At the DFT (LDA) level, Hg2SbPO4I2 (space group Pm) (remark: doubtful: the cell and its end members may not have kept one structure) shows an enthalpy of mixing ΔH_mix from the P21/m end members HgSbO2I and HgPO2I of 17.36 meV/atom.